Calculated properties

Task: estimate the r2SCAN result for Nb2InS4 (space group Imm2).
Answer: bulk elastic modulus 49 GPa

Q: What does r2SCAN give for InLiF4 (space group Pbcn)?
A: The bulk elastic modulus is 73 GPa.